wurtzite ZnO, Na_Zn–Si_Zn center, defect charge of +1 | r²SCAN (remark: such values missed their lab check, which had only other elements) | initial-state Zn 2p core-level binding energy shift relative to the pristine crystal for an atom 2.8 Å from the defect center: 0.69 eV | initial-state ΔE_B(Zn 2p), defective minus perfect crystal, for a single atom 3.6 Å from the defect centre (lower signed value of 2 site types there): 0.12 eV | initial-state Zn 2p core-level shift (CLS, binding-energy scale) from pristine bulk for one atom in the shell 3.6 Å from the defect center, higher in value of the shell's 2 site classes: 0.77 eV | initial-state ΔE_B(Zn 2p), defective minus perfect crystal, for a single atom 4.3 Å from the defect centre (lower signed value of 2 site types there): 0.07 eV | initial-state ΔE_B(Zn 2p) w.r.t. perfect crystal (avg. of 4 atoms at r = 4.3 Å from defect center, higher-valued of 2 site types at this r): 0.78 eV